First-principles data

AuPd (space group I41/amd) was studied in LDA, where its near-Fermi-level density of states (DOS, window half-width ≈ 0.2 eV) equals 0.818 states/eV per atom.